DFT results

When Hg1 O4 Si2 (R-3m, No. 166) is calculated with DFT-HSE06, the volume is 22.8 Å³/atom.